First-principles data

Crystal; Symmetry; System; Functional; Remark; Result
La12AgAl3; P4/mmm, tetragonal; cadmium atom occupying an aluminum lattice site (CdAl) (site 2 of 2), 1 out of 6; PET-MAD-S 1.6 (machine-learned potential); -; substitution energy 0.04 eV
Ag4Cu; P4/nmm; (100) surface, 7.1 Å film; PET-MAD-S 1.6 (machine-learned potential); -; surface energy 1.17 J/m²
(11-20)-oriented BaRh2Zn surface; R-3m, rhombohedral; t_film = 8.8 Å; DFT (LDA); doubtful: it includes the strain energy of another functional's geometry; surface energy 1.31 J/m²
At2BrCl5; Cm, monoclinic; -; HSE06+D3(BJ); doubtful: it relaxed to a cell whose proportions differ from the given one's by over 8%; mean electron mass 0.96 electron masses
double perovskite MgLa2GeO6; -; iron atom occupying a magnesium lattice site (FeMg), 1 out of 4; r2SCAN+rVV10; -; calculated gap between filled and empty levels 1.078 eV
Mn2Pd4InBi; C2/m, monoclinic; -; PBEsol+DMFT; -; "largest lasting moment of a d shell in the paramagnet 3.981 μB; largest instantaneous moment of a d shell 4.056 μB"
(100)-oriented IrCoNi2Al4 surface; I4mm, tetragonal; t_film = 6.0 Å; hybrid DFT (HSE06); -; work function 4.93 eV
Ti2VMo2; -; (0001) surface slab, thickness t ≈ 14 Å (ordered-cell indices), Nb substitution at the outermost Ti sites; DFT-PBEsol; -; work function 3.64 eV
LuTaO4; P21/c, monoclinic; neutral vacancy on the lutetium sublattice (VLu), 48-atom supercell, referenced to the pure elements; DFT (r2SCAN); -; defect formation energy 14.80 eV
SrGe2I6; C2/m, monoclinic; freestanding sheet, 2-layer; HSE12; -; calculated band gap 3.26 eV
Ga2Al2PAs3; Pmm2; -; GAM; -; calculated band gap 1.15 eV
TaNb3O8; Immm; (001) surface, 10.5 Å film; hybrid DFT (HSE06); -; work function 3.71 eV
VRuRhZn; F-43m, cubic; -; MACE-MPA-0 (machine-learned potential); -; volume 13.6 Å³ per atom
Ti2Rh; I4/mmm; Sn substituting for Ti, 1 in 18; DFT (r2SCAN); -; density of states within about 0.4 eV of the Fermi level 0.619 states/eV per atom
HfFeB4; Cmmm; (110) surface, 11.1 Å film; DFT (LDA); -; density of states within about 0.2 eV of the Fermi level 0.473 states/eV per atom
HfWS4; P21; -; PET-MAD-S 1.6 (machine-learned potential); -; energy of formation -1.02 eV per atom